DFT results

Calculations on a Co dopant on a Cu site (Co$_\text{Cu}$) in Pt$_{2}$CuAl (space group P4/mmm) (1 in 8) with PBEsol yield a unit-cell parameter a of 3.930 Å, a cell parameter along the c axis of 3.521 Å, an average of the 12 shortest interatomic distances from the doping site of 2.675 Å and a relative variation of the volume per atom of -0.109 %.

Calculations on Pd$_{2}$ZnIn (space group P4/mmm) with r2SCAN+SOC yield an electronic DOS in a window of about ±0.4 eV centered on the Fermi energy of 0.368 states/eV per atom.

With HSE06, we obtain for Zr$_{3}$Ga$_{5}$ (space group Cmcm) a calculated band gap of 0.00 eV.

Calculations on AgZn2Ga (space group P4/mmm) with r2SCAN (remark: doubtful) yield an average Fermi velocity of 10.59 10⁵ m/s.

Calculations on an Y dopant on a Ti site (Y$_\text{Ti}$) in dititanium carbide (space group Fd$\bar{3}$m) (1 in 32) with mBEEF (remark: doubtful: it includes the strain energy of another functional's geometry) yield an energy of substitution of 1.66 eV.

With HSE12s, we obtain for Ag$_{2}$ZrCl$_{6}$(0001) (space group R$\bar{3}$) (17.5 Å film) an ionization potential of 8.35 eV.

Calculations on an O dopant on a N site (O$_\text{N}$) (site 2 of 3) in Nb$_{5}$WC$_{3}$N$_{3}$ (space group P3m1) (1 in 12) with mBEEF yield an electronic DOS in a window of about ±0.4 eV centered on the Fermi energy of 0.345 states/eV per atom.

With r2SCAN, we obtain for a neutral Zn interstitial in BaZnGa (space group Pnma) (24-atom cell, from the pure elements) an E$_{form}$ of 0.84 eV.

Calculations on a neutral vacant O site (Va$_\text{O}$) (next to 2 Al, 1 V and 1 Zn) in ZnVAlO$_{4}$ (space group Imma) (28-atom cell) with HSE06 yield an electronic DOS in a window of about ±0.4 eV centered on the Fermi energy of 0.000 states/eV per atom, a total spin moment per cell of 8 μ_B and a largest on-site spin moment of 1.665 μ_B.

Calculations on In3Al2As3Sb2 (space group Imm2) with PBEsol yield a G$_{Hill}$ of 27.30 GPa, an E$_{VRH}$ of 70.26 GPa, a Poisson's ratio (Voigt–Reuss–Hill average) of 0.287, a Vickers hardness predicted by an empirical model of 4.122 GPa, a speed of sound (longitudinal, polycrystalline) of 4.242 km s⁻¹ and a S-wave velocity of the polycrystalline material of 2.319 km s⁻¹.

Calculations on Cs4TeSeO8 (space group Cmmm) with PBEsol (remark: doubtful) yield a harmonic mean of the directional hole effective masses of 1.333 mₑ.

Calculations on a La dopant on an Y site (La$_\text{Y}$) in Y$_{2}$CoS$_{2}$Te$_{2}$O$_{14}$ (space group P$\bar{1}$) (1 in 4) with PBEsol yield an energy of substitution of 0.13 eV.

Calculations on a neutral Ag vacancy in ZrAg3S4 (space group P-43m) (32-atom cell) with PBEsol yield an electronic DOS in a window of about ±0.4 eV centered on the Fermi energy of 0.691 states/eV per atom.

With r2SCAN+rVV10, we obtain for FeSeS(010) (space group P2$_{1}$/c) (11.0 Å film) a γ$_{surf}$ of 1.49 J/m^2.

Calculations on a two-dimensional (2D) nanosheet of Sn$_{2}$HfF$_{8}$ (space group C2/m) (1 layer) with WC yield an electron band mass of 0.91 mₑ.

With PBEsol, we obtain for the (11-20) surface of K6AsBi (space group P-6m2) (14.9 Å film) a γ$_{surf}$ of 0.26 J/m^2.

Calculations on a P dopant on a C site (P$_\text{C}$) in ScB$_{2}$C (space group Pmma) (1 in 8) with r2SCAN+rVV10 yield an electronic DOS in a window of about ±0.4 eV centered on the Fermi energy of 0.220 states/eV per atom.

With PET-MAD-S 1.6 (machine-learned potential), we obtain for Sc$_{3}$AsTe(010) (space group P2$_{1}$/m) (7.9 Å film) a γ$_{surf}$ of 1.23 J/m^2.

With r2SCAN, we obtain for YWB$_{4}$(010) (space group Pbam) (5.8 Å film) a γ$_{surf}$ of 2.67 J/m^2.

With r2SCAN+rVV10, we obtain for neutral C in an interstitial position (C$_\text{i}$) in Y$_{4}$GeBiSe$_{2}$ (space group P2/m) (32-atom cell) an electronic DOS in a window of about ±0.4 eV centered on the Fermi energy of 0.278 states/eV per atom.

Calculations on BaIr$_{2}$Sn$_{2}$(010) (space group Fddd) (8.6 Å film) with HSE06 (remark: doubtful: it includes the strain energy of another functional's geometry) yield a γ$_{surf}$ of 1.05 J/m^2.

Calculations on BaIn(001) (space group Cmcm) (8.2 Å film) with r2SCAN yield an average nearest-neighbour interatomic distance of 3.295 Å, a z$_{max}$ − z$_{min}$ of the slab's atomic positions of 6.021 Å and a shortest nearest-neighbor distance of 2.954 Å.

Calculations on an Y dopant on a Ti site (Y$_\text{Ti}$) in rutile (titanium dioxide) (1 in 8) with PBEsol yield an energy of substitution of 1.59 eV.

With r2SCAN, we obtain for SrCa$_{2}$Ga(110) (space group P4/mmm) (7.9 Å film) a γ$_{surf}$ of 0.50 J/m^2.